At the LAK on r2SCAN geometries level, an In atom (with a share of the trapped electrons; neighbours O at 2.17, 2.19, 2.26, 2.37 and 2.55 Å; nearest metal Ga at 2.79 Å; 3.07 Å from the defect) at interstitial H (charge -1; as a hydroxyl; nearest metals Ga at 2.6 Å, Zn at 2.6 Å, Zn at 2.8 Å, In at 2.9 Å and In at 3.1 Å) in amorphous InGaZnO4 (remark: such values missed their lab check, which had only other elements; a learned potential made the glass; metals trap two of the electrons, and in HSE06 such forms are almost never as stable as charge +1) shows a ¹¹⁵In C_Q of -240 MHz and an EFG asymmetry parameter η of 0.81.